Simulation summary

## cubic O₃SrTi, Ge dopant on a Ti site (Ge_Ti)
DD-RSH-CAM results
closest germanium–oxygen distance, charge state 0: 1.92 angstrom
Δr(Ge) from the lattice site, q = 0: 0.00 angstrom